- the asymmetric 33.3° tilt grain boundary about [111], (-1 7 -6)/(-2 3 -1) in fcc Rh: r²SCAN (remark: not checked against measurements) grain boundary energy 1.63 J/m²
- Σ17(410)[001] symmetric tilt grain boundary of fcc aluminum: RPBE (remark: the same calculation in r2SCAN missed its lab check) grain boundary energy 0.495 J/m²
- (0001) twin boundary in MoP with the WC structure: RPBE (remark: not checked against measurements; sensitive to the k-points) grain boundary energy 0.145 J/m²
- asymmetric 37° boundary between (-1 -1 2 1)- and (-1 1 0 0)-terminated grains of hcp Ru: r²SCAN (remark: not checked against measurements) grain boundary energy 2.28 J/m²
- the asymmetric 65° grain boundary (-1 1 -8)/(7 1 2) in C11b MoSi2: r²SCAN (remark: not checked against measurements) grain boundary energy 2.24 J/m²
- Σ57 (445)[1-10] symmetric tilt grain boundary in CsCl-type IrAl: PBEsol (remark: not checked against measurements) grain boundary energy 1.617 J/m²
- the Σ19 (331)[1-10] symmetric tilt grain boundary in fcc Cu: PBEsol (remark: the same calculation in r2SCAN missed its lab check) grain boundary energy 0.940 J/m²
- Σ59 (7-13)[11-2] symmetric tilt grain boundary in CsCl-type RuAl: r²SCAN (remark: not checked against measurements) grain boundary energy 1.746 J/m², excess volume per area 0.31 Å
- the Σ9 (110) twist grain boundary in bcc Mo: RPBE (remark: the same calculation in r2SCAN missed its lab check) grain boundary energy 1.079 J/m²
- asymmetric 43.2° grain boundary (5 -8 4)/(-10 -2 1) (Σ35) in bcc W: RPBE (remark: not checked against measurements) grain boundary energy 2.34 J/m²
- Σ5 (210)[001] symmetric tilt grain boundary in rock-salt TiN: PBEsol (remark: not checked against measurements) grain boundary energy 1.956 J/m²
- Σ7 (321)[-111] symmetric tilt grain boundary in fcc Ir: RPBE (remark: the same calculation in r2SCAN missed its lab check) grain boundary energy 1.406 J/m²
- Σ5 (210)[001] symmetric tilt grain boundary in CsCl-type NiAl: r²SCAN (remark: not checked against measurements) grain boundary energy 1.189 J/m², excess volume per area 0.34 Å
- [1-210] symmetric tilt grain boundary with (30-34) boundary plane in hcp Re: PBEsol (remark: the same calculation in r2SCAN missed its lab check; may depend on the cell's size) grain boundary energy 1.558 J/m²
- Σ67 (776)[1-10] symmetric tilt grain boundary in bcc Ta: r²SCAN (remark: this method missed its lab check; may depend on the cell's size) grain boundary energy 1.45 J/m², excess volume per area 0.17 Å
- the Σ17 (223)[1-10] symmetric tilt grain boundary in L12 Al3Sc: RPBE (remark: not checked against measurements) grain boundary energy 0.687 J/m²